[r2SCAN] Cu3Au-type Ni3In: largest atomic moment = 0.36 μB, magnetisation = 0.21 T, size of the spin polarisation at Fermi level = 65 %, lead of parallel spins over the best other order = 25 meV per magnetic atom
[GW (G₀W₀@r²SCAN)] NaYSiSe4 (P21, #4), start: r²SCAN: calculated band gap = 3.77 eV
[r2SCAN] ScIr3C (Pm-3m, #221): net moment = 0.00 μB per atom
[AFQMC on cohesion (with the RPA's size correction)] Mg3SbN (Pm-3m, #221): cohesive energy by AFQMC = 3.27 eV per atom, share of the cohesive energy that comes from correlation = 49 %
[PBE] MgPd2Sn (Fm-3m, #225): net moment = 0.00 μB per atom
[PBE] niobium monosulfide (P63mc, #186): net moment = 0.00 μB per atom
[PBE] ScHfCu (I4mm, #107): bulk modulus = 89 GPa
[r2SCAN] lanthanum aluminum germanide (P42mc, #105): spin polarisation of the current, negative for the minority spin = 0.0 %